DFT results

Formula & Symmetry & Functional & Result \\
\hline
PbPtSr3 & Pnma, orthorhombic & HSE06 hybrid DFT & theoretical E_gap 0.0 eV \\
TcCr2Li4O7 & P1, triclinic & r2SCAN+rVV10 & D_calc 4.72 g/cm³; energy relative to competing phases 28 meV atom⁻¹; cohesive energy per atom 5.15 eV/atom \\
Zn4TlAs3 & P4/mmm & HSE06 hybrid DFT & theoretical E_gap 0.2 eV \\
germanium telluride (GeTe) & P213, cubic & r2SCAN+D4 & magnetization M 0.0 Bohr magnetons per atom \\